Computed values

compound, system, theory, remark, energy difference between the reversed and initial states at fixed dopant positions [meV per formula unit], Ps = ΔP/2 along the c axis [μC/cm2]
polar orthorhombic HfO2 (space group 29) with cation-site Mg at 3.12% and compensating O vacancies on 1.56% of the O sublattice, "ε = +2% (biaxial), (111) film, Hf31MgO63 SQS supercell, uniform P reversal, spacer and polar layers trading places", DFT-PBEsol, not checked against measurements, 12.2, 46.2
polar orthorhombic ZrO2 with Ti substituting for 6.25% of the cations, "(001) film, +3% biaxial strain, Zr30Ti2O64 SQS cell, homogeneous polarization switching via the tetragonal phase", DFT-PBEsol, "not checked against measurements; the tetragonal structure is no minimum here, so the path may pass by others", 3.6, 37.1
polar orthorhombic (Pca21) Hf0.5Zr0.5O2 with Sc on 6.25% of the cation sites and compensating vacancies on 1.56% of the O sites, "(111) film at +3% biaxial strain, one quasi-random Hf15Zr15Sc2O63 cell, uniform polarization reversal through the tetragonal structure", DFT-PBEsol, not checked against measurements, 7.1, 40.6
polar orthorhombic HfO2 (space group 29) with cation-site Al at 6.25% and compensating O vacancies on 1.56% of the O sublattice, "ε = -2% (biaxial), (001) film, Hf30Al2O63 SQS supercell, uniform P reversal, spacer and polar layers trading places", DFT (LDA), not checked against measurements, 34.2, 53.6